{"formula": "orthorhombic BiSnO₂Br", "sg": "Fmm2", "xc": "DFT (PBEsol)", "volume [Å^3/atom]": 19.0}
{"formula": "cubic ZrCu₄Al", "sg": "F4̄3m", "case": "Si substituting for Al, 1/4 substitution", "xc": "hybrid DFT (HSE06)", "ΔE_sub [eV]": 1.09}
{"formula": "rhombohedral Ga₂Al₂NP₃", "sg": "R3m", "case": "(112̄0) slab, 7.3 Å slab", "xc": "HISS", "computed smallest valence-to-conduction band gap at the same k-point [eV]": 2.851}
{"formula": "tetragonal Ga₂Te₅", "sg": "I4/m", "case": "Zr substituting for Ga, 1/8 substitution", "xc": "DFT (r2SCAN)", "ΔE_sub [eV]": -0.11}
{"formula": "orthorhombic ZrWGe", "sg": "Pnma", "case": "(001) slab, 12.4 Å slab", "xc": "SevenNet-0 (machine-learned potential)", "γ_surf [J/m^2]": 1.93}
{"formula": "rhombohedral Hf₂Nb₂Ti₃C₇", "sg": "R3̄m", "case": "B substituting for C (next to 3 Hf and 3 Nb), x_B = 4.76%", "xc": "hybrid DFT (HSE06)", "DOS near EF (about ±0.4 eV) [states/eV per atom]": 0.159}
{"formula": "orthorhombic CuCrSnSe₄", "sg": "Imma", "xc": "PET-OMat-S (machine-learned potential)", "volume [Å^3/atom]": 22.5}
{"formula": "tetragonal TiGeO₄", "sg": "I4̄m2", "case": "(100) slab, 5.6 Å slab", "xc": "DFT (PBEsol)", "γ_surf [J/m^2]": 0.77}
{"formula": "tetragonal NdCoSb₂", "sg": "P4/nmm", "xc": "DFT (PBEsol)", "remark": "doubtful: the cells may be in different spin or electronic states, so their differences needn't come from the stated change", "magnetization M [μB/atom]": 1.02}
{"formula": "trigonal NbWMoS₆", "sg": "P3m1", "case": "vanadium substituting for Nb, 1/4 substitution", "xc": "HSE06+D3(BJ)", "ΔE_sub [eV]": 0.01}
{"formula": "antiperovskite Co₃CuN", "xc": "HSE12s", "maximum site-projected spin moment [μ_B]": 2.082}
{"formula": "Ba3Nb2TiO9", "sg": "P-3m1", "xc": "DFT (r2SCAN)", "DOS near EF (about ±0.4 eV) [states/eV per atom]": 0.248}
{"formula": "rhombohedral Y₃In₄", "sg": "R3̄", "case": "neutral interstitial B, simulation box of 28 atoms", "xc": "r2SCAN+SOC", "DOS near EF (about ±0.4 eV) [states/eV per atom]": 0.573}
{"formula": "orthorhombic Ba₃PAs", "sg": "Cmmm", "xc": "SOGGA", "computed energy gap between occupied and unoccupied states [eV]": 0.000}
{"formula": "tetragonal BeOsSi", "sg": "I4mm", "xc": "SG4", "harmonic average of the effective mass of holes over crystal directions [mₑ]": 0.313, "Hill-averaged shear modulus GH [GPa]": 205.1, "Hill Young's modulus EH [GPa]": 487.5, "C11 [GPa]": 489.2, "C12 [GPa]": 143.1}
{"formula": "monoclinic TlCdFBr₂", "sg": "P2₁/m", "xc": "DFT (LDA)", "volume [Å^3/atom]": 24.8}
{"formula": "tetragonal Si₃Ge₂Sn", "sg": "I4̄m2", "case": "(100) slab, 6.0 Å film with H-terminated surfaces", "xc": "hybrid DFT (HSE06)", "E_vac − E_CBM [eV]": 3.21}
{"formula": "orthorhombic Sr₂Rh₄InAs₃", "sg": "C222", "case": "Ru substituting for Rh (site 2 of 3), 1/12 substitution", "xc": "DFT (r2SCAN)", "DOS near EF (about ±0.4 eV) [states/eV per atom]": 0.534}
{"formula": "rock-salt InP", "sg": "Fm-3m", "case": "Au substituting for In, 1 in 27", "xc": "EV93", "remark": "doubtful", "DOS near EF (about ±0.4 eV) [states/eV per atom]": 0.390}
{"formula": "epsilon-TaN", "sg": "P6̄2m", "case": "Cr substituting for Ta (6-fold site), x_Cr = 16.7%", "xc": "DFT (LDA)", "DOS near EF (about ±0.4 eV) [states/eV per atom]": 0.382, "electron spin polarization in an energy window around EF [%]": 40.65, "total magnetic moment per cell [μ_B]": 0.925, "maximum site-projected spin moment [μ_B]": 0.945}
{"formula": "tetragonal Ru₂RhNi₂Al₅", "sg": "P4mm", "case": "(110) slab, 8.4 Å slab", "xc": "DFT (PBEsol)", "γ_surf [J/m^2]": 2.16}
{"formula": "orthorhombic HfZr₃Ti₄As₄", "sg": "Amm2", "xc": "hybrid DFT (HSE06)", "volume [Å^3/atom]": 17.4}
{"formula": "tetragonal BaCuSe₂", "sg": "P4/nmm", "case": "(100) slab, 9.1 Å slab", "xc": "r2SCAN+SOC", "work function φ [eV]": 4.70}
{"formula": "trigonal Sn₃Ge₂S₂Se₈", "sg": "P3̄m1", "case": "Bi substituting for S, 1/6 substitution", "xc": "vdW-DF-cx", "DOS near EF (about ±0.4 eV) [states/eV per atom]": 0.423}
{"formula": "orthorhombic In₅P₂Sb₃", "sg": "Immm", "case": "(010) slab, 11.5 Å slab", "xc": "r2SCAN+SOC", "remark": "doubtful: it includes the strain energy of another functional's geometry", "γ_surf [J/m^2]": 0.24}
{"formula": "tetragonal LiCaAs", "sg": "P4/nmm", "xc": "MACE-MPA-0+D3(BJ) (machine-learned potential)", "C44 [GPa]": 37.56, "Poisson's ratio (Voigt–Reuss–Hill average)": 0.211, "longitudinal wave velocity of the polycrystalline aggregate [km/s]": 5.296, "transverse elastic wave velocity in the polycrystal [km/s]": 3.207, "elastic-constant Debye temperature TD [K]": 389.2}
{"formula": "monoclinic InGa₃AlP₅", "sg": "Cm", "xc": "DFT (PBEsol)", "enthalpy of formation [eV atom⁻¹]": -0.39}
{"formula": "hexagonal Fe₆AlGaSi₄", "sg": "P6/mmm", "xc": "optPBE-vdW", "DOS near EF (about ±0.4 eV) [states/eV per atom]": 0.641, "electron spin polarization in an energy window around EF [%]": -55.03, "maximum site-projected spin moment [μ_B]": 1.435}
{"formula": "BaZrWN4", "sg": "P21/m", "case": "neutral Zr vacancy, 28-atom cell, from the pure elements", "xc": "DFT (PBEsol)", "remark": "doubtful: the cell isn't fully relaxed", "E_f [eV]": 10.00}
{"formula": "hexagonal La₃Pt₂NiSn₃", "sg": "P6̄2m", "case": "(101̄0) slab, 19.7 Å slab", "xc": "hybrid DFT (HSE06)", "computed E_gap [eV]": 0.00}
{"formula": "W2V2S7Se", "sg": "P3m1", "case": "neutral V vacancy (next to 6 S), 36-atom cell, from the pure elements", "xc": "MACE-MPA-0 (machine-learned potential)", "remark": "doubtful: it includes the strain energy of another functional's geometry", "E_f [eV]": 4.87}
{"formula": "LaRuSi2", "sg": "P21/m", "case": "(010) surface, 6.1 Å film", "xc": "HISS+SOC", "work function φ [eV]": 3.79}